{"formula": "NbSn2", "sg": "I4/mcm", "case": "(101) surface, 8.6 Å film", "xc": "DFT-LDA", "remark": "doubtful: it includes the strain energy of another functional's geometry", "surface energy [J/m2]": 1.27}